[r2SCAN meta-GGA] BaPbZr2O6 [Cm, #8]: CBM effective mass = 0.68 m₀
[GGA-PBE] MgZn7O8 [Pm], +1.6% uniaxial strain along [010], other dimensions held: CBM effective mass = 0.17 m₀
[PW91] ordered Hf0.5Zr0.5Se2 [P-4m2, #115] (remark: doubtful: the gap is so narrow that the bands may be inverted): CBM effective mass = 0.44 m₀
[GGA-PBEsol] ordered Sn0.5Si0.5O2 [I41md, #109], (001)-plane biaxial strain: +2.4%: CBM effective mass = 0.27 m₀
[GGA-PBEsol] In2Al3NP4 [Cm, #8], (010)-plane biaxial strain: +2% (remark: doubtful: the gap is so narrow that the bands may be inverted): CBM effective mass = 0.12 m₀
[mBJ] Cd2ZnTe3 [Cm, #8], uniaxial [001] strain of -0.5%: CBM effective mass = 0.15 m₀
[PBE+rVV10L] Ga4TeSe3 [P3m1], +1.2% uniaxial strain along [11-20]: CBM effective mass = 0.07 m₀
[PBE+D3] xanthoconite (Ag3AsS3), uniaxial [001] strain of -1%: CBM effective mass = 0.96 m₀
[GGA-PBEsol] H4MnO2Br2 [C2/m, #12], +3% [010] uniaxial strain, lateral dimensions fixed (remark: not the ground state; doubtful): CBM effective mass = 1.98 m₀
[DFT-LDA] Cs2PbCdBr6 [Pmm2, #25]: CBM effective mass = 0.31 m₀
[GGA-PBEsol] ordered In0.5Sc0.5N [P4/mmm, #123]: CBM effective mass = 0.11 m₀
[GGA-PBE] LaBiAl2O6 [R32, #155], [1-100]–[0001] shear strain: +2.25% (remark: doubtful: the cells may differ in a second way, such as a distortion that only some of them made, so their differences needn't come from the stated change): CBM effective mass = 0.36 m₀
[r2SCAN meta-GGA] Cs2MnS2 [Ibam]: CBM effective mass = 0.75 m₀
[PBE+D3(BJ)] ordered In0.25Ga0.75Se [P3m1, #156]: CBM effective mass = 0.10 m₀
[GGA-PBE] HfSi3C4 [P3m1, #156] (remark: doubtful): CBM effective mass = 0.83 m₀
[PBE+D3(BJ)] AgBiCl4 [C2/m, #12]: CBM effective mass = 0.76 m₀